BaAuNiSn2, thin (100)-oriented layer, thickness ≈ 9 Å, indices referred to the ordered cell, In substituted for the outermost Sn / optB86b-vdW / electronic density of states near the Fermi level (within about 0.2 eV): 0.625 states/eV per atom
Mn5Fe2Ni3 [Cmmm] / r2SCAN (remark: doubtful: this method may have relaxed the cell to another structure than the given one; without LO-TO splitting) / highest Γ-point phonon frequency: 324 cm-1
YZrSb [I4/mmm] / LDA / electronic density of states near the Fermi level (within about 0.4 eV): 0.940 states/eV per atom
YBr3, neutral Br-on-Y antisite in a sheet, 32-atom cell / HSEsol / ionization potential: 7.5 eV
Sn2Ge5Si [Pm], neutral vacancy on the germanium sublattice (site 5 of 5), 32-atom supercell, elemental reference states / PET-OMAD-S (machine-learned potential) / E_f: 1.9 eV
ScMn2Al5 [I4/mmm] / PBEsol (remark: without LO-TO splitting) / highest Γ-point phonon frequency: 363 cm-1
NaLi2CrO4 [I-42m] / PBEsol / ΔE_f: -2.0 eV/atom
Cu2SnBi [P-3m1], (10-10) surface, 3.7 Å film / PBEsol / surface energy per unit area: 0.6 J/m^2
BaThSb2 [R-3m], (11-20) face, 9.2 Å thick layer / HISS / EA: 3.0 eV
Sn4S3SeTe4 [P3m1], neutral antisite selenium on the sulfur sublattice (site 3 of 3), 36 atoms per supercell / r²SCAN+D3(BJ) / mean outward NN displacement Δr around the defect: 0.041 Å / largest displacement magnitude among host-lattice atoms: 0.041 Å
CaYPt4Sn2 [P-6m2], neutral vacancy on the tin sublattice, 32 atoms per supercell / mBEEF / electronic density of states near the Fermi level (within about 0.4 eV): 0.466 states/eV per atom
Mg2Zn3Se4Te [R3m], (11-20) face, 4.1 Å thick layer / HSEsol+SOC (remark: doubtful: it includes the strain energy of another functional's geometry) / surface energy per unit area: 0.3 J/m^2
Hf2MoSi2 [P4/mbm], (1 0 0) face, 9.9 Å thick layer / PBEsol / surface energy per unit area: 2.8 J/m^2
SnP2O6F2 [P-3] / LDA / lowest zone-centre optic mode frequency (negative when imaginary): 123.6 cm-1
NaBiZr2O6 [R3], nitrogen substituting for oxygen (4-fold site), 1 in every 18 substituted / MACE-MPA-0 (machine-learned potential) / substitution energy: 4.8 eV
MgZn2SeTe2 [P3m1], iodine substituting for tellurium (next to 3 Mg and 1 Zn), 1 in every 18 substituted / AM05 (remark: doubtful: it includes the strain energy of another functional's geometry) / substitution energy: 0.5 eV
FeNi5 [Amm2], Au substituting for Fe, 1 in 6 / r2SCAN / unit-cell parameter a: 4.065 Å / unit cell dimension b: 2.489 Å / c-axis length: 12.93 Å / average bond length at the dopant site (12 nearest neighbors): 2.557 Å / ΔV_atom/V_atom: 1.760 %
TaNb2Ge2 [P4/mbm], (1 0 1) face, 9.4 Å thick layer / PBEsol / electronic density of states near the Fermi level (within about 0.2 eV): 0.614 states/eV per atom
Cs2SO3 [P-3m1] / r2SCAN / ΔE_f: -1.9 eV/atom [expt.: Cs2SO3 (phase not stated): formation enthalpy = -1134.7 kJ/mol (single crystal, 298 K)]
CaBiO2Cl [P21/m], (010) surface, 8.2 Å film / vdW-DF3-opt1 / EA: 2.9 eV
InSb [P42/mnm], (1 0 1) face, 12.0 Å thick layer / HSE06 / computed energy gap: 1.2 eV [expt.: bulk InSb (zincblende, F-43m): band gap = 0.18 eV (298 K)]
TiTa2Nb3Ge3 [R3] / MS1 / electronic density of states near the Fermi level (within about 0.4 eV): 0.511 states/eV per atom
MgHg3Se2Te2 [Pmm2], aluminum substituting for mercury (next to 2 Se and 2 Te), 1 in every 12 substituted / r²SCAN+D4+SOC (remark: doubtful: it includes the strain energy of another functional's geometry) / substitution energy: -0.5 eV
BaPt2As2 [I4/mmm], phosphorus substituting for arsenic, 1 in every 10 substituted / mBEEF (remark: doubtful: it includes the strain energy of another functional's geometry) / substitution energy: 0.1 eV